Simulation summary

Compound; Symmetry; System; Theory; Remark; ²⁹Si HFC A_xx (principal value of smallest magnitude) [MHz]; Middle principal silicon-29 HFC value by magnitude [MHz]; Largest-magnitude principal component of A(²⁹Si) [MHz]
diamond cubic Si; Fd-3m; Co on Si's site, charge 0, spin 1/2, about C3v symmetry, nucleus: Si with 1 Co at 2.33 Å and 3 Si at 2.34 to 2.38 Å, 2.33 Å from the atom with the most spin, mean of 3 alike; HSE06; "not fully relaxed; may be spin-contaminated; the isotropic part lacks core polarization"; 76.2; 76.4; 146